{"formula": "NiSi", "sg": "Pnma", "case": "free-standing 0.43 nm diameter [010] nanowire, 4 atoms per repeat, as Ni2Si2", "xc": "RPBE on rescaled r²SCAN geometries", "density of states at the Fermi level (broadened, with the Fermi level inside its gap) [states/(eV atom)]": 0.0234}
{"formula": "amorphous InGaZnO4 of low density (5.53 g/cm³)", "case": "O atom (bonded to 3 In and 1 Zn at 2.00 to 2.49 Å), defect-free, quenched sample 1", "xc": "HSE06 on r²SCAN geometries", "remark": "such values missed their lab check; a learned potential made the glass", "quadrupole coupling C_Q of ¹⁷O [MHz]": -2.65}
{"formula": "α-cristobalite SiO2(101) with 4.9 single silanols per nm²", "case": "reaction O-H* + SiH4 → O-SiH3* + H2 (first ligand exchange), 1.63 nm² cell", "xc": "ωB97M-V//r²SCAN+rVV10 with a CCSD(T) cluster correction", "remark": "r2SCAN+rVV10 missed its lab check on barriers", "activation barrier (from the adsorbed state) [eV]": 1.83, "transition-state energy (relative to the separated reactants) [eV]": 1.59, "reverse barrier (from the adsorbed products) [eV]": 2.57, "overall barrier (largest rise from any state to a later one, desorption included) [eV]": 1.83}
{"formula": "second intermediate (IM2) in the aqueous-phase, H2SO4-promoted hydrolysis of the Si-N bond of silicon nitride modeled as the cluster Si(NH2)3-NH2", "case": "3 further explicit waters, etchant at 1 mol/L, its parts already together, associative path; at this point: adduct", "xc": "B3LYP-D4/C-PCM", "Si-N distance (bond to the leaving group) [Å]": 1.957, "Si-O distance (new bond) [Å]": 1.659, "angle between the new bond and the bond to the leaving group [degrees]": 88}
{"formula": "Li adatom on freestanding h-BN monolayer with one missing hexagonal ring (six atoms)", "case": "adatom at its binding site", "xc": "r²SCAN+rVV10", "Bader charge of Li [e]": 0.91, "Hirshfeld moment of Li [μB]": 0.12, "net spin moment [μB]": 1, "shortest Li-N distance [Å]": 2.04, "shortest Li-B distance [Å]": 2.31}
{"formula": "wurtzite AlN with 50% Sc on the cation sublattice", "case": "(0001) epitaxial film, biaxial strain of 0%, alloy modelled by one Al24Sc24N48 SQS, spatially uniform P reversal passing through hexagonal BN-like layers", "xc": "r²SCAN+rVV10", "volume per cation site (at the transition state) [Å³]": 22.11, "c/a ratio (at the transition state)": 1.317, "calculated band gap (at the transition state) [eV]": 1.28}
{"formula": "clean Cu2O(111) with adsorbed OH", "case": "non-dissociative adsorption, θ = 0.81 nm⁻²", "xc": "r²SCAN+rVV10", "remark": "not checked against measurements; the gap nearly closes, so it's sensitive to the cell and method; distant slab atoms move, so it may depend on the cell's size; the surface is metastable, as it has a lower form", "adsorption energy (negative if bound) [eV]": -3.20}
{"formula": "WCl6 adsorbed on W(110)", "xc": "rev-vdW-DF2", "remark": "some starts fell apart, so it may be short-lived", "shortest bond from adsorbate Cl to surface W [Å]": 2.48, "longest W-Cl bond length within the adsorbate [Å]": 2.56}
{"formula": "HF-induced splitting of Sc(OH)2(H2O)-OSc(OH)2(H2O) (Sc2O3 model cluster) at its Sc–O bond with H3O⁺ as co-reactant under aqueous conditions", "case": "microsolvated by 3 additional H2O, c(preassociated etchant) = 1 mol/L, entering ligand first adds to the metal center", "xc": "ωB97M-V/SMD//B3LYP-D4", "remark": "this method missed its lab check; the change with temperature is unreliable; the metal has fewer neighbors than in many solids, so may react far more easily than its film; the metal may hold too few waters; ωB97M-V's barriers on metals are below measured ones; forms with a further bridge, which can be much lower, were left out", "Gibbs energy barrier at 80 °C (largest rise from the reactants or any minimum reached first) [kJ/mol]": 59.7, "log10 of the Eyring rate per bond in s⁻¹ (80 °C, 1 mol/L of preassociated etchant)": 4.0}
{"formula": "Se(SiMe3)2 adsorbed on hydroxylated α-Al2O3(0001), with 15.3 bridging OH per nm²", "case": "non-dissociative adsorption, θ = 0.73 nm⁻²", "xc": "r²SCAN+rVV10", "remark": "not checked against measurements", "adsorption energy (negative if bound) [eV]": -0.89}
{"formula": "Hf(NEt2)4 adsorbed on amorphous HfO2 with 6.7 OH per nm²", "case": "non-dissociative adsorption, θ = 0.42 nm⁻²", "xc": "RPBE-D3//r²SCAN+rVV10", "remark": "not checked against measurements; one small patch, and a learned potential made the glass; at best metastable, as a reacted form is lower in r2SCAN+rVV10", "adsorption energy (negative if bound) [eV]": -1.49}
{"formula": "hexagonal wurtzite GaN having Mg on 6.25% of its cation sites and compensating vacancies on 2.08% of its N sites", "case": "zero stress, one Ga45Mg3N47 special quasirandom structure (SQS), single-domain", "xc": "DFT-r2SCAN", "remark": "not checked against measurements", "piezoelectric constant e33 [C/m²]": 0.80, "piezoelectric constant e31 [C/m²]": -0.45, "piezoelectric constant e15 [C/m²]": -0.29, "piezoelectric constant e31,f of a clamped film [C/m²]": -0.65}